| Formula | Space group | Case | Functional | Result |
|---|---|---|---|---|
| BiMg2AlO6 | R3 | electrons | r²SCAN + SOC | Seebeck coefficient (1e+18 cm⁻³ doping, 900 K) -542 μV/K; Seebeck coefficient (1e+19 cm⁻³ doping, 900 K) -346 μV/K; Seebeck coefficient (1e+20 cm⁻³ doping, 900 K) -165 μV/K; Seebeck coefficient (1e+21 cm⁻³ doping, 900 K) -51 μV/K |
| GaMnMgO₄ | P4₁22, no. 91 | - | r²SCAN+U and HSE06 | static dielectric constant ε_0 9.9 |